Simulation summary

At the DFT (r2SCAN) level, NaCaPd2Si in No. 5 shows an atomic volume of 20.6 Å^3/atom. According to DFT (r2SCAN), Sr2AgO2Cl in No. 166 has a ρ_calc of 4.38 g/cc, an E_hull (compound itself excluded from the hull) of -5 meV/atom and an atomisation energy per atom of 4.53 eV per atom. According to r²SCAN, against HSE06's band edges, a substitutional In impurity at the Ge site in GaGeO3 in No. 162 has an E_C − E_D of 2.84 eV, an acceptor ionization energy of 1.27 eV, a deepest defect level measured from the nearest band edge of 1.27 eV, a defect emission peak energy of 1.68 eV and a classical capture barrier height in the configuration coordinate diagram of 0.72 eV. At the hybrid DFT (HSE06) level, K5CuSb2 in No. 166 shows a theoretical bandgap of 1.50 eV. At the DFT (r2SCAN) level, half-Heusler LuPtBi in F-43m shows a bulk elastic modulus of 104 GPa. At the r²SCAN+rVV10 level, the (1 0 0) facet of BaCdSe2 in No. 62 shows a γ_surf of 0.64 J/m2. In experiments on AuSb2 (Pa-3), the formation enthalpy is -19.5 kJ/mol (298 K). At the DFT (r2SCAN) level, AuSb2 in No. 15 shows an E_f of -0.04 eV per atom. According to DFT (r2SCAN), the (0 0 1) facet of ordered Hf0.8Zr0.2N in No. 87 has a r2SCAN energy change on adsorption of H2O without dissociation of -0.78 eV.